DFT results

Q: What does PBEsol+DMFT give for the neutral point defect Vac_Te (4-fold site) in V4AgTe8 in #119 (26-atom host supercell)?
A: The max. long-lived d moment (PM state) is 1.837 μB and the largest instantaneous d-shell magnetic moment is 2.486 μB.